DFT results

When the aqueous oxidation of the Ge-Si bond of Ge(GeH3)2(OH)-SiH3 (a cluster model of SiGe) by HO2⁻ (3 further explicit waters, etchant at 1 mol/L, multistep oxidation) is calculated with LC-ωPBE-D3(BJ)/SMD//B3LYP-D4 (remark: this method missed its lab check; no saddle was found, so a constrained structure stands in for it), the Gibbs energy of the second transition state relative to the separated reactants (Ge-Si breaks, 25 °C) is 43.7 kJ/mol.
When F⁻ attack on a SiH2(GeH3)-GeH3 cluster representing SiGe with Si–Ge bond rupture in aqueous medium (with 3 extra explicit water molecules and 1 M etchant, via an associative route) is calculated with ωB97M-V/SMD//B3LYP-D4 (remark: this method missed its lab check; no saddle was found, so a constrained structure stands in for it), the Gibbs energy of the second transition state relative to the separated reactants (Si-Ge breaks, 25 °C) is 70.0 kJ/mol and the Gibbs energy of the third transition state relative to the separated reactants (Si-O forms, 25 °C) is 73.0 kJ/mol.